DFT results

Within SevenNet-l3i5 (machine-learned potential), WNbAl10 (P312) is found to have an atomic volume of 15.8 A^3/atom.

Within revTPSS, Ti3W4Ta (Cmmm) is found to have an atomic volume of 15.9 A^3/atom.

WHfO4 (Pc) (biaxially strained by +0.8% in the (010) plane) was studied in GGA-PBE, where its atomic volume equals 11.2 A^3/atom.

Ga2BAs3 (P3m1) (under an applied pressure of 1 GPa) was studied in r²SCAN, where its atomic volume equals 19.5 A^3/atom.